Formula & Space group & Case & Functional & Remark & Result \\
\hline
adsorbed CH$_{2}$C on ε-TaN(10$\bar{1}$1) (N termination) & - & - & rev-vdW-DF2 & - & shortest C–Ta bond length between adsorbate and surface 2.15 angstrom; C–C bond length in the adsorbate 1.40 angstrom; intramolecular C–H bond length of the adsorbed species 1.10 angstrom \\
bare bixbyite In2O3(111) & - & etch step CH3Cl(g) → CH3 (on 1 O) + Cl (on 2 In) (CH3Cl breaking its C-Cl bond), 1.78 nm² cell & RPBE//r²SCAN+rVV10 & not checked against measurements & pre-reaction adsorption energy (negative = favorable) -0.10 eV; ΔE (separated reactants → product) -1.04 eV \\
gas-phase ion-pair formation e⁻ + ZnEtI → ZnEt⁺ + I⁻ + e⁻ & - & - & ωB97M-V//ωB97X-D3(BJ) & not checked against measurements & thermodynamic energy threshold E$_{thr}$ at 0 K 7.43 eV \\
gaseous MoO3 & - & name: molybdenum trioxide & ωB97M-V//ωB97X-D3(BJ) & - & contribution of molybdenum 4d atomic orbitals to the molecular orbital holding the excess electron in the relaxed anion 52 %; contribution of molybdenum 5s atomic orbitals to the molecular orbital holding the excess electron in the relaxed anion 24 %; contribution of oxygen 2p atomic orbitals to the molecular orbital holding the excess electron in the relaxed anion 17 %; excess-electron MO fraction outside the free atoms' occupied AO shells (optimized anion) 7 %; RMS radius of the excess-electron orbital in the relaxed anion 1.5 angstrom \\
Te-substituted Pca2₁ Hf$_{0.5}$Zr$_{0.5}$O$_{2}$, 12.5% of cation sites & - & zero stress, one Hf$_{14}$Zr$_{14}$Te$_{4}$O$_{64}$ SQS supercell, best unconstrained minimum-energy path found for switching 32 f.u. & r²SCAN & not checked against measurements & polarization reversal barrier 57.6 meV per formula unit \\
OH over fluorinated rutile SnO$_{2}$(110) bearing F at 4.7 nm⁻² in terminal and 4.7 nm⁻² in bridging sites & - & coverage 0.78 × 10¹⁴ cm⁻², molecular state & r²SCAN+rVV10 & - & shortest bond from adsorbate O to surface Sn 2.32 angstrom; length of the shortest O-H···F H-bond, measured from the adsorbate H atom to the acceptor 1.76 angstrom; largest change in O-H bond length on adsorption 0.025 angstrom \\
Ir(111) (clean surface) & - & C atom (in C8H13Pt; bonded to H, 2 C and Pt; one of 2 alike) of the adsorbed product of the step Pt(MeCp)Me3 → Pt(MeCp)Me2* + Me*, surface coverage 0.98 nm⁻² & r²SCAN+rVV10 & the product may have lower forms & carbon–hydrogen bond length 1.08 angstrom; r(C-C) 1.42 angstrom; carbon–platinum bond length 2.34 angstrom; z − z(top heavy atom of the adsorbate-free surface) 3.6 angstrom \\
Ta(CH$_{3}$)Br$_{4}$* + H* → TaBr$_{4}$* + CH$_{4}$* on Al-terminated Al$_{3}$Ta(110) & - & - & rev-vdW-DF2 & this method puts whole depositions too far uphill & surface reaction energy ΔE, each adsorbate in its own cell -1.47 eV \\
GaAs (F-43m) with O on 6.25% of the As sites (1.4×10²¹ cm⁻³) & - & periodic array of neutral dopants, at the undoped r2SCAN lattice, no spin-orbit coupling & HSE06 on r²SCAN geometries & not checked against measurements; its carriers are neither clearly free nor bound; the conduction band edge is ill-defined & energy shift on doping of the lowest component of the split conduction band minimum -1.274 eV; unfolded spectral weight of the lowest component of the split conduction band minimum 55 %; shift with doping of the next-to-lowest level of the split conduction band minimum (CBM) 0.815 eV; spectral weight carried by the second-lowest level arising from the conduction-band-edge splitting 26 %; dopant-induced energy shift of the third-lowest level arising from conduction-band-edge splitting 1.349 eV; spectral weight of the third-lowest level into which the conduction band edge splits 14 % \\
polar Pca2₁ Hf$_{0.5}$Zr$_{0.5}$O$_{2}$ containing La on 6.25% of cation sites together with compensating O-site vacancies on 1.56% of O sites & - & (111)-oriented film at -3% biaxial strain, single Hf$_{15}$Zr$_{15}$La$_{2}$O$_{63}$ special quasirandom structure & GGA-PBEsol & not checked against measurements & theoretical band gap (counting any defect levels) 3.7 eV \\
Nb-substituted Si site in an a-SiO$_{2}$ stack with Ru(0001) electrodes on both sides and 1.1 more O per square nanometre & - & z = 2.5 Å from the electrode's outer plane, interface 1, 4 O coordination, 10.5×10¹³ cm⁻² & LAK & one site in one model; only its sign was checked against measurements & Δφ$_{bn}$ (positive if EWF rises) -0.21 eV \\
clean a-InGaZnO$_{4}$ & - & etch step *GaF2 + HF(g) → *GaF2-F + H (on 1 O) (HF splitting its H-F bond; once the site has reacted with 2 HF), surface unit cell of 1.16 nm² & HSE06-D3(BJ)//r²SCAN+rVV10 & not checked against measurements; one patch of a glass that a learned potential made & pre-reaction adsorption energy, negative for a bound state -0.52 eV \\
substitutional N on the O site in amorphous Ga-Zn-O (Ga:Zn = 1:2) & - & oxygen position formerly bound to one gallium (1.89 Å) and three zinc atoms (1.96, 2.01, 2.02 Å) & HISS & a learned potential made the glass; not checked against measurements, and a related check on crystals missed; a single hole may be bound too weakly; one site in one model & effective Hubbard correlation energy U of the defect -0.10 eV \\
gaseous Sc & - & name: scandium atom & ωB97M-V//ωB97X-D3(BJ) & not checked against measurements & first adiabatic ionization energy 6.47 eV \\
hexagonal GaN & - & Ni incorporated on the Ga sublattice, charge state 0, 3 unpaired spins & r²SCAN & - & Ni–N distance to the 4 nearest N neighbors 1.95 angstrom; radial force constant k$_{r}$ between Ni and each of its 4 nearest N neighbours 6.4 eV/Å² \\
HfO2 & P21/c & baddeleyite structure, axes a < b < c, β = 100°, in uniaxial strain normal to (010), lateral lattice held & r²SCAN & - & length of the most stretched Hf–O bond at 0% tensile strain 2.231 angstrom; length of the most stretched Hf–O bond at 1.2% tensile strain 2.254 angstrom; length of the most stretched Hf–O bond at 3% tensile strain 2.293 angstrom; length of the most stretched Hf–O bond at 6% tensile strain 2.394 angstrom; length of the most stretched Hf–O bond at 7.5% tensile strain 2.480 angstrom; length of the most stretched Hf–O bond at 8.5% tensile strain 2.560 angstrom \\